MoSSe (Cm), sheet, 1 layer
functional: DFT-LDA
ionization potential: 5.85 eV